* Ir growth on Ir(211) by thermal ALD with alternating Ir(CH2CHCHCH2)Cp and HCOOH pulses, doses: 10 Pa for 2 s then 100 Pa for 10 s, with 5 s purges: a mean-field microkinetic model on rev-vdW-DF2 (worse than guessing on published processes) (remark: this model missed its lab check; every site acts as a step edge in the model; the precursor already loosens a ligand as it lands; the model has no sink for the precursor's carbon, so any that stays limits growth; no growth of Ir, with solid C favoured; that may be false, as this functional puts deposition too far uphill) net Ir loading per cycle at T = 100 °C 0.00 atoms/nm²